## MgCdS$_2$ in Pmmn, #59
DFT-HSE06 results
theoretical E$_{gap}$: 2.22 eV

## NaAuO2 in Cmcm, (100) surface, 5.4 Å film
SevenNet-0 (machine-learned potential) results
surface energy γ: 0.19 J m⁻²

## Zn$_{12}$In in C2/m, #12
DFT-HSE06 results
average DOS within approximately ±0.4 eV of the Fermi level: 0.293 states/eV per atom

## BaNi2Ge in P63/mmc, As substituting for Ge, 1 in 8
DFT-PBEsol results
average DOS within approximately ±0.4 eV of the Fermi level: 0.708 states/eV per atom

## RhCu3 in I4/mmm
SG4 results
average DOS within approximately ±0.4 eV of the Fermi level: 0.881 states/eV per atom

## V2S in P4/nmm, neutral S-on-V antisite (14-fold site), 24-atom cell, V-rich
DFT (LDA) results
remark: doubtful: it includes the strain energy of another functional's geometry
energy of formation: 2.27 eV

## Sc4Ru3Ga in R-3m
DFT-PBEsol results
V/N: 16.3 Å³/atom

## Hf4PtS10 in C2/m
SCAN+rVV10 results
theoretical minimum direct energy gap: 1.511 eV